Calculated properties

RbLiF2 (C2/c), under uniaxial strain of +1% in the [100] direction; HSE06@PBE; calculated bandgap energy 8.62 eV
KNbO3 (R-3); HSE06@PBE; calculated bandgap energy 6.00 eV
CsSrI3 (P1); GGA-PBE; calculated bandgap energy 3.65 eV
Y6ScInN8 (C2/m), +2.4% uniaxial strain along [001]; r²SCAN; calculated bandgap energy 0.91 eV
rhombohedral Ni3Se2 (R32), -1% biaxial strain in the (0001) plane; DFT-LDA; calculated bandgap energy 0.00 eV
TiWRuNi (P4mm); GGA-PBE; calculated bandgap energy 0.00 eV
CaCo2O4 (Pnma); DFT-LDA; calculated bandgap energy 0.37 eV
MnSb (P63/mmc); RPBE; calculated bandgap energy 0.00 eV
GeSnN2 (R-3m); rVV10; calculated bandgap energy 0.00 eV
LiInPCl (R3m), at 4 GPa; PBE+D3; calculated bandgap energy 0.63 eV
In3Ga3WO12 (R3), -2% isotropic strain within the (0001) plane; HSE06@PBE; calculated bandgap energy 3.45 eV
PbSnTe2 (R-3m); HSE; calculated bandgap energy 0.76 eV